First-principles data

Nb2MoSe4Te2 (P3m1, #156), tantalum on the niobium site (Ta_Nb) (site 2 of 2), 12.5% Ta substitution
functional: rVV10
remark: doubtful: the cells may differ in a second way, such as a distortion that only some of them made, so their differences needn't come from the stated change
density of electronic states g(E) within roughly 0.4 eV on either side of the Fermi level: 0.650 states/eV per atom
spin polarization ratio near the Fermi energy: -2.09 %
total spin moment ms of the cell: 2.017 μ_B
maximum local spin moment: 0.310 μ_B

CaLa2Zn (P4/mmm), neutral N interstitial, 32-atom cell, from the pure elements
functional: optPBE-vdW
remark: doubtful: it includes the strain energy of another functional's geometry
formation energy E_f: -2.73 eV

Cu-Ru-Pt-Zn compound CuRu2PtZn (C2/c, #15)
functional: DFT-PBEsol
density of electronic states g(E) within roughly 0.4 eV on either side of the Fermi level: 1.062 states/eV per atom
Voigt–Reuss–Hill shear modulus: 80.73 GPa
VRH Young's modulus: 217.3 GPa
maximum zone-centre phonon frequency ω_max of the modelled cell: 256.1 1/cm
excess enthalpy over a mechanical mixture of C2/c Cu3PtZn and C2/c Ru3PtZn: 115.9 meV per atom
VRH Poisson's ratio: 0.346

PbHfO3 (lead hafnium oxide) (P-1, #2)
functional: DFT-r2SCAN
lattice parameter along the a axis: 3.993 Å
lattice constant b: 5.845 Å
c lattice constant: 6.998 Å

MgZn2Se3 (magnesium zinc selenide) (I-4m2, #119)
functional: DFT-PBEsol
B0: 58 GPa

NaAg2Cl3 (I4/mmm), (100) surface, 5.8 Å film
functional: DFT-r2SCAN
surface formation energy: 0.41 J m-2

NaAlSe2 (sodium aluminum selenide) (I-42d, #122), neutral aluminum-on-sodium antisite (Al_Na), simulation box of 32 atoms
functional: DFT-HSE06
average outward relaxation of the first-neighbor shell around the defect: 0.046 Å
largest host-atom relaxation distance: 0.054 Å

SrAuBi (P-6m2), (11-20) surface, 7.2 Å film
functional: HLE17
remark: doubtful
workfunction: 3.97 eV

Pt3Al (I4/mcm), Ga substituting for Al, 1 in 8
functional: rMS-RPBEl
density of electronic states g(E) within roughly 0.4 eV on either side of the Fermi level: 0.495 states/eV per atom

Mg-Hf-Rh-Zn compound MgHfRh4Zn2 (P4/mmm, #123), neutral magnesium vacancy defect (Vac_Mg), relative to the pure elements, supercell of 32 atoms
functional: SevenNet-l3i5 (machine-learned potential)
formation energy E_f: 2.55 eV

cubic Laves phase TiCo2
functional: optB86b-vdW
density of electronic states g(E) within roughly 0.4 eV on either side of the Fermi level: 1.421 states/eV per atom

La2NiSn4 (Amm2), (110) surface, 6.4 Å film
functional: HSE12s
density of electronic states g(E) within roughly 0.2 eV on either side of the Fermi level: 0.258 states/eV per atom

Sc-Zr-Ru compound Sc5ZrRu6 (Immm, #71)
functional: PET-OMAD-S (machine-learned potential)
lowest optical phonon frequency at Γ (imaginary shown as negative): 119.5 1/cm

Ag5AuIn4Sb4 (silver gold indium antimonide) (P-1, #2)
functional: SevenNet-l3i5 (machine-learned potential)
θD from elastic constants: 121.2 K

Sc3Ge2 (R-3), Ta substituting for Sc (13-fold site), 1 in 18
functional: BEEF-vdW
remark: doubtful: it includes the strain energy of another functional's geometry
ΔE_sub: 1.22 eV

TiWSi4 (titanium tungsten silicide) (C2/m, #12), (001) facet, 14.1 Å thick
functional: DFT-PBEsol
surface formation energy: 1.54 J m-2